Calculated properties

Crystal	Method	Smallest distance between two Ta atoms [Å]
the Σ17 (410)[001] symmetric tilt grain boundary in bcc Ta	r2SCAN	2.64